Calculated properties

Al2 Co2 Ir1 Mn2 Pt1 [P-4m2, #115] by PBEsol+SOC => net moment 1.12 μB per atom
Al3 Cr4 [I4/mmm, #139], -1.6% biaxial strain in the (001) plane by GGA-PBEsol => net moment 0.11 μB per atom
N5 V1 W3 [Cm, #8], on the lattice of Nb3VN5 by GGA-PBEsol => net moment 0.11 μB per atom
Fe6 Ni2 Pd1 Pt1 [P4mm, #99] by r²SCAN => net moment 2.01 μB per atom
Co3 Fe1 Mn4 [P4/mmm, #123] by r²SCAN (remark: doubtful) => net moment 1.89 μB per atom
Ag1 I4 Ni1 [C2, #5] by HSE => net moment 0.00 μB per atom
Ta4CoW5 [P4/mmm] by HSE => net moment 0.21 μB per atom
Au1 Ni1 Pd6 [P4/mmm, #123], spins alternating (100) planes by GGA-PBEsol (remark: doubtful) => net moment 0.00 μB per atom